DFT results

| Compound | Space group | Case | Functional | Remark | Result |
|---|---|---|---|---|---|
| the intermediate in the aqueous cleavage of the Si-O bond of Si-OH at a bridgehead of the cage Si(OSiH2O)3SiH (a cluster model of SiO2) by acid hydrolysis with H3O⁺ | - | 3 further explicit waters, etchant at 1 mol/L, associative path; at this point: adduct | ωB97M-V/SMD//B3LYP-D4 | - | Si–O(leaving group) Wiberg bond index 0.36; IAO charge on the central Si atom 1.90 e; IAO partial charge of the leaving oxygen atom -0.69 e |
| (101)-oriented SiO2 in the alpha-cristobalite phase with 4.9 surface Cl atoms per nm² | - | etch step (*O)3SiCl + HF(g) + H2O(g) → (*O)2SiClF + *OH + H2O(g) (HF breaking the Si-O back bond, with H2O as the proton's relay), computational cell spanning 1.63 nm² in the surface plane | r2SCAN+rVV10 | - | Si-F distance at the transition state (a bond that the reaction forms) 1.59 Å; O···H distance in the TS, shorter of the two bonds that form 0.96 Å; O···H distance in the TS, longer of the two bonds that form 1.00 Å; scissile F–H bond length in the transition structure 2.27 Å; scissile O–H bond length in the transition structure 1.67 Å; scissile Si–O bond length in the transition structure 2.56 Å |
| wurtzite GaN | P63mc | B on Ga's site next to interstitial F, charge 0, spin 1/2, about Cs symmetry, nucleus: Ga with 4 N at 1.94 to 1.96 Å, 2.97 Å from the atom with the most spin, mean of 2 alike | HSE | the isotropic part lacks core polarization | ⁶⁹Ga isotropic hyperfine coupling -3.62 MHz; ⁶⁹Ga anisotropic hyperfine parameter b (A∥ = a + 2b) 0.58 MHz |
| amorphous In-Ga-Zn-O (In:Ga:Zn = 10:1:1) | - | O atom (bonded to 4 In; 2.92 Å from the defect) at an O vacancy holding one H (charge +1; as H on metal; the missing O was bonded to 3 In and 1 Ga; nearest metals Ga at 1.9 Å, In at 2.3 Å, In at 2.5 Å, In at 2.8 Å and In at 3.5 Å) | r²SCAN | not checked against measurements; a learned potential made the glass; without the cell's charged background, about 0.2 eV higher per unit of positive charge; with the core hole its sign may differ | ΔE_B(O 1s, initial state) with respect to the pristine-film O average 0.52 eV; initial-state contribution to the O 1s binding energy shift, referenced to the same atom with no defect present 0.28 eV |